SevenNet-l3i5 (machine-learned potential) gives O2Sn (space group No. 152) an energy of formation of -1.32 eV/atom. Experiment gives O2Sn (P42/mnm) a formation enthalpy of -138.7 kcal/mol, or -2.005 eV/atom (298 K, CO/CO2 equilibrium). MACE-MPA-0 (machine-learned potential) predicts that C2N3Ti5 (space group No. 166) has a bulk modulus of 279 GPa. PBE+U predicts that Cu2Gd2Pb (space group No. 127) has a lattice constant a of 7.557 Å and a lattice constant c of 3.981 Å. r²SCAN gives O3SrZr (space group No. 127) a density of 5.381 g/cm³, a mean distance to the nearest neighbour of 2.201 Å, a lattice constant a of 5.782 Å, a lattice constant c of 4.188 Å and a shortest distance from Zr to another atom of 2.093 Å. Experiment gives O3SrZr (Pnma) a density of 5.48 g/cm³. GGA-PBE predicts that a free-standing 2D crystal of GeSb2SeTe3 (isotropic in-plane strain of +0.5%) (remark: doubtful) has an ionization energy of 4.49 eV. r²SCAN gives In2CH2 (space group No. 119) a lowest optical phonon at the zone centre (negative if imaginary) of -217.2 cm⁻¹. r²SCAN gives IrTi (space group Pm-3m) (remark: doubtful: the cell is unstable against strain in DFT) an elastic constant C11 of 0.62 GPa, an elastic constant C12 of 355.4 GPa and an elastic constant C44 of 83.92 GPa. DFT-LDA gives AlGa2N4Y (space group No. 6) a calculated band gap of 1.39 eV.